DFT results

[r2SCAN+U] Ag2MnOF4 in P4/m: formation enthalpy = -1.69 eV per atom